r2SCAN gives orthorhombic MgHfN2 (#62) a magnitude of C_Q(Hf) of 568 MHz and a position of the highest-frequency peak in the hafnium NQR spectrum of 109 MHz.

r2SCAN gives tetragonal TaV2W2Si10 (#139) a worst-axis ρ_0λ of 65.8 ×10⁻¹⁶ Ω m².

r2SCAN predicts that CaCu4Zn4 (I4/m) has a worst-axis ρ_0λ of 13.7 ×10⁻¹⁶ Ω m².

r2SCAN predicts that orthorhombic TmOsB2 (#62) has a smallest boron–boron separation d_min of 1.77 angstrom, a nearest-neighbour bond length d(Os–B) of 2.23 angstrom and a nearest-neighbour bond length d(Tm–B) of 2.57 angstrom.

r2SCAN gives monoclinic Y2Ir2Al3 (#12) a bulk modulus K of 117 GPa.

r2SCAN gives BaRhAl4Si2 (P4/mmm) an elastic shear modulus of 56.1 GPa, a Young's modulus of 140 GPa, a Poisson's ratio ν of 0.24, a D_calc of 4.40 g/cc, a B of 91.2 GPa and a Ranganathan–Ostoja-Starzewski anisotropy index of 0.03.

r2SCAN predicts that rhombohedral SrSc2Zn9 (#166) has a smallest zinc–zinc separation d_min of 2.57 angstrom, a nearest-neighbour bond length d(Sc–Zn) of 2.95 angstrom and a nearest-neighbour bond length d(Sr–Zn) of 3.09 angstrom.

r²SCAN shifted to the HSE06 gap gives orthorhombic AgGa(SeO3)2 (#62) an E_onset (direct absorption, α = 1/μm) of 5.18 eV, a calculated absorption onset relative to the band gap of 0.31 eV, an E_onset (direct absorption, α = 10/μm) of 5.49 eV, a direct optical absorption coefficient α at λ = 589 nm of 0.00 per μm and a limiting efficiency of a 0.5-micrometre-thick solar cell based on the direct absorption spectrum of 0.0 %.

r²SCAN+rVV10 predicts that RbBePuSe3 (P21/m) has an average electron effective mass of 21.00 m_e.

r2SCAN gives cubic AgInGaBi (#216) an absorption cross section per particle volume (C_abs/V) for a small sphere immersed in water, 400 to 700 nm of 5.3 μm²/μm³ and an absorption cross section per particle volume (C_abs/V) for a small sphere immersed in water, 700 to 1350 nm of 1.6 μm²/μm³.

r²SCAN+rVV10 predicts that triclinic C8H10CuN4O6 (#2) has a principal component of the electric field gradient at the copper site of -13.9 ×10²¹ V/m², a Cu quadrupolar asymmetry parameter η_Q of 0.37, a magnitude of C_Q(Cu) of 74.1 MHz and a position of the highest-frequency peak in the copper NQR spectrum of 37.9 MHz.

r²SCAN+rVV10 gives BaCaZnBi2 (Cmc21) an average electron effective mass of 0.27 m_e.

r²SCAN+U gives triclinic Ag2Cu3F8 (#2) a principal component of the electric field gradient at the silver site of 3.31 ×10²¹ V/m² and an Ag quadrupolar asymmetry parameter η_Q of 0.69.

r2SCAN predicts that rhombohedral La2Pt15Ag2 (#166) has a smallest silver–silver separation d_min of 2.65 angstrom, a smallest platinum–platinum separation d_min of 2.67 angstrom and a nearest-neighbour bond length d(La–Pt) of 3.21 angstrom.

r²SCAN+U shifted to the HSE06 gap gives NaCeO2 (I41/amd) a calculated absorption onset relative to the band gap of 0.59 eV, an E_onset (direct absorption, α = 10/μm) of 6.31 eV, a direct optical absorption coefficient α at λ = 589 nm of 0.00 per μm and a limiting efficiency of a 0.5-micrometre-thick solar cell based on the direct absorption spectrum of 2.3 %.

r2SCAN predicts that orthorhombic Y3Pt2Al3 (#62) has a plasma frequency of 2.31 eV, a v_F,rms of 2.49 ×10⁵ m/s, a λ × ρ_0 of 24.9 ×10⁻¹⁶ Ω m², a lowest plasma frequency ω_p of 1.50 eV, a ħω_p (max) of 2.78 eV and a resistivity × MFP along the best axis of 17.1 ×10⁻¹⁶ Ω m².

r2SCAN gives orthorhombic Sr3InGaSn2 (#44) a bulk modulus K of 38 GPa.

r2SCAN predicts that trigonal Zn2GeF6 (#162) has a per-atom electron population of the occupied F(2p) states of 5.7 and an occupied F 2p band centre relative to the VBM of -4.14 eV.

r2SCAN gives tetragonal MoIr2Zn (#123) an absorption cross section per particle volume (C_abs/V) for a small sphere immersed in water, 400 to 700 nm of 10 μm²/μm³ and an absorption cross section per particle volume (C_abs/V) for a small sphere immersed in water, 700 to 1350 nm of 4.3 μm²/μm³.

r²SCAN+rVV10 gives tetragonal Sr4SCl6 (#137) a principal component of the electric field gradient at the strontium site of -6.09 ×10²¹ V/m², a Sr quadrupolar asymmetry parameter η_Q of 0.00, a magnitude of C_Q(Sr) of 44.9 MHz, a position of the highest-frequency peak in the strontium NQR spectrum of 7.49 MHz, a principal component of the electric field gradient at the sulfur site of 1.27 ×10²¹ V/m² and a S quadrupolar asymmetry parameter η_Q of 0.00.

r2SCAN gives Hf2NiB2 (Cmmm) an average net Bader charge per Hf atom of 1.61 e, an average net Bader charge per Ni atom of -0.94 e and an average net Bader charge per B atom of -1.14 e.

r2SCAN gives tetragonal Rh2AgZn3 (#123) an interband ε_2 at 0.5 eV of 30, an interband ε_2 at 0.75 eV of 27, an interband ε_2 at 1 eV of 27, an interband ε_2 at 1.25 eV of 25, an interband ε_2 at 1.5 eV of 21 and an interband ε_2 at 2 eV of 20.

r2SCAN gives orthorhombic La3Cu2Si3 (#63) a 11 component of the elastic stiffness tensor in Voigt notation of 118 GPa, a 12 component of the elastic stiffness tensor in Voigt notation of 59.3 GPa, a 13 component of the elastic stiffness tensor in Voigt notation of 49.0 GPa, a 22 component of the elastic stiffness tensor in Voigt notation of 126 GPa, a 23 component of the elastic stiffness tensor in Voigt notation of 41.7 GPa and a 33 component of the elastic stiffness tensor in Voigt notation of 125 GPa.

r2SCAN predicts that orthorhombic Sr3Ni6Sb4P2 (#71) has a worst-axis ρ_0λ of 43.6 ×10⁻¹⁶ Ω m².

r2SCAN gives AcRhRuO6 (P312) a magnitude of C_Q(Ru) of 47.6 MHz, a position of the highest-frequency peak in the ruthenium NQR spectrum of 13.7 MHz, a principal component of the electric field gradient at the oxygen site of -6.10 ×10²¹ V/m², an O quadrupolar asymmetry parameter η_Q of 0.61, a magnitude of C_Q(O) of 3.77 MHz and a position of the highest-frequency peak in the oxygen NQR spectrum of 1.07 MHz.

r2SCAN gives tetragonal Nd2Cu2Cd (#127) a plasma frequency of 3.78 eV, a v_F,rms of 3.85 ×10⁵ m/s, a λ × ρ_0 of 13.9 ×10⁻¹⁶ Ω m², a lowest plasma frequency ω_p of 3.73 eV, a ħω_p (max) of 3.87 eV and a resistivity × MFP along the best axis of 13.6 ×10⁻¹⁶ Ω m².

r²SCAN+rVV10 predicts that monoclinic AgCdInSe3 (#8) has a bulk modulus K of 53 GPa.

r2SCAN gives Sr2Ag3Zn (Fmmm) a wavelength of the reflectance dip of 750 nm and a reflectivity at the dip of 59 %.

r²SCAN shifted to the HSE06 gap predicts that monoclinic LiBaMnS3 (#11) has a refractive index extrapolated to infinite wavelength of 2.56, a high-frequency dielectric constant of 6.53, a n at 589 nm of 2.45, a long-wavelength Δn of 0.524, a birefringence at 589 nm of 0.405 and an E_onset (direct absorption, α = 1/μm) of 1.32 eV.

r2SCAN predicts that tetragonal Y4Ir3Pd (#123) has an average Bader volume per Y atom of 14.1 Å3, an average Bader volume per Ir atom of 27.3 Å3 and an average Bader volume per Pd atom of 23.8 Å3.

r2SCAN predicts that tetragonal Ca4LaIn5 (#123) has an elastic shear modulus of 21.8 GPa, a Young's modulus of 55.4 GPa, a Poisson's ratio ν of 0.27, a D_calc of 5.03 g/cc, a B of 40.2 GPa and a Ranganathan–Ostoja-Starzewski anisotropy index of 3.5.

r²SCAN+rVV10 gives SnSb11 (P3m1) a bulk modulus K of 38 GPa.